Computed values

## diamond cubic Si (Fd-3m), As on Si's site next to Pt on Si's site, charge 0, spin 1/2, about Cs symmetry, nucleus: Si with 4 Si at 2.35 to 2.39 Å, 3.79 Å from the atom with the most spin, mean of 2 alike
r2SCAN on HSE06 geometries results
remark: the isotropic part lacks core polarization
isotropic hyperfine interaction with the ²⁹Si nucleus: -25.8 MHz
anisotropic part b of the silicon-29 hyperfine interaction (where A∥ = a + 2b): -2.91 MHz